Computed values

Q: What does GGA-PBE give for Rh3Si2Se2 (R-3m, rhombohedral) (remark: doubtful: it includes the strain energy of another functional's geometry)?
A: The formation enthalpy is -0.19 eV per atom.